Computed values

According to r²SCAN+rVV10, tetragonal titanium trialuminide (001) grown on tantalum nitride (10$\bar{1}$0) [P$\bar{6}$m2] has a work of separation of 3.24 J/m², a shortest distance across of 1.93 Å and a contact potential of -1.18 eV.
At the r²SCAN+rVV10 level, Cmcm BaPd(010) on Pm-3m BaSnO3(100) (remark: this method failed a lab check: work of separation) shows a work of separation of 2.08 J/m².
At the r²SCAN+rVV10 level, CuAu(101) on B-ended W2B(001) (CuAl2 structure) shows a work of separation of 3.06 J/m², a work of adhesion (at most twice the metal's surface energy) of 2.81 J/m², a contact angle of 0 degrees and a spacing of 1.63 Å.
According to r²SCAN+rVV10, hexagonal PtSb (10$\bar{1}$0) grown on tetragonal tantalum dioxide (110) has a work of separation of 0.66 J/m², a shortest distance across of 2.38 Å and a contact potential of 1.16 eV.
At the r²SCAN+rVV10 level, orthorhombic Ir$_{2}$Si (010) grown on cubic zinc sulfide (110) (remark: this method failed a lab check: work of separation) shows a work of separation of 1.48 J/m².
According to r²SCAN+rVV10, NaTl-type LiGa (111) grown on tetragonal titanium aluminide (101) has a work of separation of 1.74 J/m², a shortest distance across of 2.50 Å and a contact potential of -1.33 eV.
According to r²SCAN+rVV10, Pca21 PtGeSe(010) on F-43m NbRuSb(100) has a work of separation of 2.38 J/m², a shortest distance across of 2.60 Å and an interface dipole of 1.29 eV.
At the r²SCAN+rVV10 level, P4/mmm PdHg(101) on P-4m2 HgCdTe2(100) [zincblende (110)] (remark: this method failed a lab check: work of separation) shows a work of separation of 0.93 J/m².
According to r²SCAN+rVV10, R-3m PtCoO2(0001) on Fd-3m Co3O4(111) (remark: this method failed a lab check: work of separation) has a work of separation of 3.55 J/m².
According to r²SCAN+rVV10, cubic lanthanum dihydride (110) grown on cubic LaMg (110) has a work of separation of 1.50 J/m², a shortest distance across of 2.43 Å and a contact potential of -1.61 eV.
At the r²SCAN+rVV10 level, C2/m Ni3Sn4(001) on Pm-3m Mg3NF3(100) (remark: this method failed a lab check: work of separation) shows a work of separation of 0.68 J/m².
According to r²SCAN+rVV10, hcp thallium (10$\bar{1}$0) grown on fcc palladium (100) has a work of separation of 2.72 J/m², a shortest distance across of 2.70 Å and a contact potential of -1.59 eV.